First-principles data

Calculations on C5H7N3OS2 (P-1) with r2SCAN+rVV10 shifted to the HSE06 gap yield an energy at which direct absorption first reaches 1 per micrometre of 3.86 eV, a calculated offset of the absorption onset above the band gap of 0.12 eV, an energy at which direct absorption first reaches 10 per micrometre of 4.01 eV, a direct-transition absorption coefficient α(589 nm) of 0.00 per μm and an ideal solar cell efficiency for a 0.5 μm thick absorber with direct absorption only of 0.1 %. Calculations on trigonal PdCaSeO6 (P312) with r2SCAN shifted to the HSE06 gap yield an energy at which direct absorption first reaches 1 per micrometre of 3.62 eV, a calculated offset of the absorption onset above the band gap of 0.18 eV, an energy at which direct absorption first reaches 10 per micrometre of 3.77 eV, a direct-transition absorption coefficient α(589 nm) of 0.00 per μm and an ideal solar cell efficiency for a 0.5 μm thick absorber with direct absorption only of 0.9 %.